[HSE12] TaAuAl (space group P63/mmc): near-Fermi-level density of states (DOS, window half-width ≈ 0.2 eV) = 0.274 states/eV per atom, G_Hill = 85.74 GPa, Young's modulus E in the Hill approximation = 222.9 GPa, second-order elastic constant C11 = 308.8 GPa, second-order elastic constant C12 = 147.5 GPa, second-order elastic constant C13 = 115.2 GPa